First-principles data

We ran DFT-HSE06 on Ce2Cu2O2TeS in Imma and found that its net magnetization is 0.25 μ_B/atom.
We ran DFT-r2SCAN on FeCoB2 in Amm2 (remark: doubtful) and found that its net magnetization is 0.12 μ_B/atom.
We ran MS-B86bl on rubidium hexafluororuthenate(V) in R-3m and found that its net magnetization is 0.38 μ_B/atom.
We ran AM05 on Cu2MnZrS4 in Fmm2 and found that its net magnetization is 0.00 μ_B/atom.
We ran DFT-HSE06 on MnCoSn2 in P6/mmm (up-up-down spin configuration) and found that its net magnetization is 0.08 μ_B/atom.
We ran PBEsol+SOC on CoAgAl in P3m1 and found that its net magnetization is 0.51 μ_B/atom.
We ran DFT-HSE06 on Ce3Te4 in I-43d and found that its net magnetization is 0.57 μ_B/atom.
We ran DFT (LDA) on CrAg3 in I4/mmm and found that its net magnetization is 0.00 μ_B/atom.
When Ca4Hf3RuO12 in P4/mmm is calculated with DFT-HSE06, the net magnetization is 0.10 μ_B/atom.
When epsilon-cobalt in P4132 (biaxially strained by -3.6% in the (001) plane) is calculated with DFT-PBEsol, the net magnetization is 1.59 μ_B/atom. In the lab, unstrained Co (P63/mmc) shows a saturation moment per atom of 1.72 μB (from saturation magnetisation).
We ran DFT-r2SCAN on MnIrPt6 in I4/mmm (+2.4% biaxial strain in the (001) plane, other dimensions held) and found that its net magnetization is 0.00 μ_B/atom.
When ZrV2S4 in Cm is calculated with DFT (LDA), the net magnetization is 0.03 μ_B/atom.
We ran OFR2 on TiFe4In in F-43m (remark: doubtful) and found that its net magnetization is 1.05 μ_B/atom.
We ran DFT-r2SCAN on TaWIr3Co3 in Amm2 (P = 20 GPa) and found that its net magnetization is 0.31 μ_B/atom.
We ran DFT-HSE06 on MnCoCl3I in P1 (remark: not the ground state) and found that its net magnetization is 1.33 μ_B/atom.
We ran DFT-r2SCAN on ZnFeO2 in Pmmm and found that its net magnetization is 0.00 μ_B/atom.
When MnO4 in P2/m (magnetic moments reversed on every other (100) plane) is calculated with rev-vdW-DF2, the net magnetization is 0.00 μ_B/atom.
When MnCo2Ge in Fm-3m (-1% biaxial strain in the (111) plane) is calculated with TM, the net magnetization is 1.25 μ_B/atom. Measurements on unstrained MnCo2Ge (Fm-3m) find a saturation moment per atom of 1.27 μB (magnetisation measurement).
When Mo4VCo5 in P4/mmm (on the lattice of Nb4VCo5) is calculated with DFT-PBEsol (remark: doubtful), the net magnetization is 0.19 μ_B/atom.
When V2OH2F2 in C2/c (+3.6% shear strain between [010] and [001]) is calculated with r2SCAN0, the net magnetization is 0.57 μ_B/atom.
We ran DFT-HSE06 on MnGa4 in Im-3m (biaxially strained by +1% in the (110) plane) (remark: not the ground state) and found that its net magnetization is 0.18 μ_B/atom.
We ran LDA+U on SrMnTeO6 in P312 and found that its net magnetization is 0.33 μ_B/atom.
When Nb2Mn3Al in P4/mmm (keeping the V2Mn3Al lattice) is calculated with r2SCAN-L, the net magnetization is 0.35 μ_B/atom.
We ran DFT-r2SCAN on Co7Cu in Imm2 and found that its net magnetization is 1.57 μ_B/atom.